Computed values

Calculations on B substituting for P (site 1 of 2) in hexagonal zirconium monophosphide (P63/mmc, #194) (1/16 substitution) with DFT-r2SCAN yield a substitution energy of 1.7 eV.